Calculated properties

## EuH<sub>2</sub> (space group Pnma, orthorhombic), (0 1 0) surface, 5.4 Å film
PET-OMat-S (machine-learned potential) results
γ<sub>surf</sub>: 0.60 J/m²

## Ga<sub>4</sub>Tl<sub>4</sub>S<sub>6</sub>TeSe (space group Cm, monoclinic)
r2SCAN meta-GGA results
remark: doubtful
hole effective mass m<sub>h</sub>* harmonically averaged over directions: 1.003 m₀

## W<sub>2</sub>ZrO<sub>8</sub> (space group Pmn2<sub>1</sub>, orthorhombic), Ta incorporated on the Zr sublattice (TaZr), 1 in 4
HLE16 results
total spin magnetic moment of the cell: 0.999 μB
largest atomic spin magnetic moment: 0.527 μB

## Ti5V3C2N2 (space group Cm), (010) surface, 10.2 Å film
SOGGA results
remark: doubtful
E<sub>vac</sub> − E<sub>F</sub>: 3.57 eV

## Ga<sub>2</sub>Pd<sub>9</sub>Ta (space group P4/mmm, tetragonal), neutral Pd on the Ta site (PdTa), 48-atom cell, from the pure elements
r2SCAN meta-GGA results
remark: doubtful: the cells may differ in a second way, such as a distortion that only some of them made, so their differences needn't come from the stated change
defect formation enthalpy ΔH<sub>f</sub>: 2.35 eV

## Ga<sub>3</sub>Cs<sub>2</sub> (space group Fmmm, orthorhombic), neutral Ga vacancy (VGa) (4-fold site), 30-atom cell
r2SCAN meta-GGA results
mean outward displacement of first-shell atoms from the defect site: -0.139 Å
max. displacement of host atoms: 0.286 Å

## Ag<sub>4</sub>Au<sub>4</sub>Pt (space group I4/mmm, tetragonal), (1 1 0) surface, 12.1 Å film
HSE06 hybrid DFT results
remark: doubtful: it includes the strain energy of another functional's geometry
γ<sub>surf</sub>: 0.88 J/m²

## GaAl<sub>3</sub>Mg<sub>2</sub>O<sub>8</sub> (space group R-3m, rhombohedral)
DFT-LDA results
remark: doubtful
hole effective mass m<sub>h</sub>* harmonically averaged over directions: 2.148 m₀